Computed values

Zr5SiN8 in R-3m
functional: DFT-PBE
calculated smallest direct gap: 0.925 eV